We ran DD-PBE0 on HSE06 geometries on interstitial N (Nᵢ) in gallium(III) nitride (charge +1, spin 1, about Cs symmetry, nucleus: Ga with 4 N at 1.90 to 1.96 Å, 1.96 Å from the atom with the most spin) (remark: the isotropic part lacks core polarization) and found that its isotropic ⁶⁹Ga hyperfine coupling a is 53.0 MHz and its axial ⁶⁹Ga hyperfine coupling b (A∥ = a + 2b) is 11.8 MHz.
We ran r2SCAN on HSE06 geometries on an Al–vacancy defect pair (Al_Ga–V_Ga) in β-gallia (charge -1, spin 1, on the Ga site with 4 O at a mean 1.84 Å and the Ga site with 4 O at a mean 1.84 Å, about C2h symmetry, nucleus: Ga with 4 O at 1.82 to 1.88 Å, 3.23 Å from the atom with the most spin, mean of 4 alike) (remark: the isotropic part lacks core polarization; in a test radical the isotropic part was over 25% off the all-electron value) and found that its isotropic ⁶⁹Ga hyperfine coupling a is -1.82 MHz and its axial ⁶⁹Ga hyperfine coupling b (A∥ = a + 2b) is 0.20 MHz.